First-principles data

| Compound | Symmetry | System | Functional | Remark | Result |
|---|---|---|---|---|---|
| Ge(100)-(2×1), with one H on each dimer atom | - | reaction Ge-H* + SiH2Cl2 → Ge-SiH2Cl* + HCl, 1.28 nm² cell | ωB97M-V//r2SCAN+rVV10 | not checked against measurements | reaction energy before product desorption, relative to the separated reactants 0.24 eV; ΔE_rxn (separated reactants → separated products) 0.51 eV; desorption energy of the gaseous by-product 0.27 eV |
| NiAl | Pm-3m | under a constant hydrostatic pressure of 8 GPa, in tension along [111], other stresses relaxed, stress and strain counted from the hydrostatic state | r²SCAN | past the first instability in r2SCAN | shortest Ni–Al bond length at peak stress among bonds present in the unstrained crystal 2.41 Å; longest Ni-Al distance at maximum stress among pairs that are neighbours in the undeformed lattice 3.05 Å; minimum Ni–Ni distance at maximum stress among atoms that are neighbors in the unstrained crystal 2.99 Å; max. Ni-Ni interatomic distance at max. stress (zero-strain neighbor list) 2.99 Å; minimum Al–Al distance at maximum stress among atoms that are neighbors in the unstrained crystal 2.99 Å; max. Al-Al interatomic distance at max. stress (zero-strain neighbor list) 2.99 Å |
| amorphous SiO2 network averaging 1/6 OH group per Si atom (model stoichiometry Si36O75H6) | - | one Ar atom, at the limiting aperture of a single model cell, centered 0.73 Å from the closest atom of the undeformed glass, with a nearest contact of 2.52 Å from diffusant Ar to network H | rev-vdW-DF2 on r2SCAN+rVV10 geometries | not checked against measurements; the glass is a bond-switching model | permeation energy barrier ΔE_perm (top of the easiest pathway through the glass, with the free gas as zero) 0.93 eV; bottleneck energy of the easiest diffusion path through the glass, relative to the most stable site 1.10 eV |
| rock salt GaN with Zn on 25% of the cation sites and Nb on 12.5% of the cation sites | - | stress-free, one quasi-random Ga30Zn12Nb6N48 cell | DFT-LDA | the same calculation in r2SCAN+rVV10 missed its lab check | relative energy with respect to the wurtzite phase 568.0 meV per formula unit |
| amorphous In-Ga-Zn oxide (In:Ga:Zn = 4:2:3) | - | In atom (bonded to 5 O and 1 H; to 6 O without the defect; 2.02 Å from the defect) at an O vacancy holding one H (charge -1; as H on metal; the missing O was bonded to 2 In and 2 Zn; nearest metals In at 2.1 Å, Zn at 2.2 Å, Zn at 2.3 Å, In at 2.4 Å and In at 2.8 Å) | r²SCAN | such values missed their lab check, which had only other elements; a learned potential made the glass; it may ionize in a larger cell; metals trap two of the electrons, and in HSE06 such forms are almost never as stable as charge +1 | ¹¹⁵In nuclear quadrupole coupling constant (C_Q) 173 MHz; quadrupolar asymmetry 0.69 |
| gas-phase reaction PMe2(NMe2) → PMe2 + NMe2 | - | - | PBE0-D3(BJ) | not checked against measurements | BDE_298 276.4 kJ mol⁻¹; ΔS of reaction at T = 298 K and p = 1 bar 187 J/(mol K) |
| gas-phase dissociative electron attachment e⁻ + GaMeCl2 → GaMeCl⁻ + Cl | - | - | CCSD(T)//ωB97X-D3(BJ) | not checked against measurements | 0 K thermochemical limit for the reaction 2.48 eV |
| P42/nmc tetragonal ZrO2, Y on 12.5% of cation sites, compensating O vacancies on 3.12% of O sites | - | coherent with the (111) plane of the polar phase at +2% biaxial strain, in its own most stable orientation, one SQS supercell (Zr28Y4O62) | DFT-LDA | the same calculation in r2SCAN+rVV10 missed its lab check; the tetragonal cell is distorted, and is tetragonal only on average; linear only in small fields | εr^S (static, mean) 36.7; clamped out-of-plane static dielectric constant, with the fourfold axis tilted about 55° from the normal 25.2; ε_min^S (static, smallest principal value) 25.0; middle eigenvalue of the static dielectric tensor at fixed strain 31.5; maximum principal static dielectric constant, strain-clamped 53.5 |
| dissociative electron attachment to gas-phase Rh(CO)3(NO) forming NO⁻ and Rh(CO)3 | - | - | B2GP-PLYP-D3(BJ)//ωB97X-D3(BJ) | not checked against measurements; the double hybrid and the other functionals disagree | 0 K thermochemical limit for the reaction 2.26 eV |
| amorphous In-Ga-Zn-O (In:Ga:Zn = 1:3:6) | - | O atom (neighbours Ga at 1.79 Å (which has 3 O), Ga at 1.83 Å (4 O), Zn at 2.10 Å (5 O); 3.11 Å from the defect) at an O vacancy (charge +1; the missing O was bonded to 1 Ga and 3 Zn; nearest metals Zn at 2.1 Å, Zn at 2.2 Å, Zn at 2.5 Å, Ga at 2.5 Å and Ga at 3.1 Å) | r²SCAN | a learned potential made the glass; this form is never the stable one in HSE06 | s-projected atomic spin population (PAW sphere) 0.005 electrons; atomic p spin population (PAW sphere) 0.065 electrons |
| diplatinum silicide | I4/mmm | C_i | RPBE | not checked against measurements; a host atom left its site as it relaxed | formation energy relative to the most stable C site in the extreme Pt-rich limit, where a native defect has zero formation energy 0.85 eV; formation energy relative to the most stable C site in the extreme Si-rich limit, where a native defect has zero formation energy 0.79 eV; relative formation energy of C (most stable site = 0) at chemical potentials midway between the two limits 0.10 eV |
| NaCl-type MgO with 4 Sr substituted for Mg per 16 formula units | - | one quasi-random cell, stress-free, space group Cm, pseudocubic axes a ≤ b ≤ c, single domain at 0 K and fixed strain | GGA-PBEsol | not checked against measurements; the cell is polar, so this may be a frozen ferroelectric's response; its symmetry isn't settled; r2SCAN+rVV10 misses the rise in permittivity seen in real (Be,Mg)O films | differential permittivity along b averaged over fields from −1 to +1 MV/cm 50.6; induced polarization along b at 1 MV/cm (stiffer sense) 3.98 μC/cm²; ESD at 1 MV/cm along b (stiffer bias polarity) 1.46 J/cm³; b-axis polarization induced by a 1 MV/cm field of the softer polarity 4.81 μC/cm²; stored energy density at 1 MV/cm along the b axis for the softer field polarity 1.83 J/cm³ |